compound  symmetry  system  functional  remark  average DOS within approximately ±0.2 eV of the Fermi level [states/eV per atom]
monoclinic BiSbTe3  Cm  at 1 GPa  LDA  doubtful  0.070